First-principles data

Calculations on F on O's site next to a vacancy of O in HfSiO4 in I41/amd (charge -1, Cs symmetry) with RPBE at r²SCAN's lattice yield a minimum F-Hf bond distance at the defect site of 2.083 Å.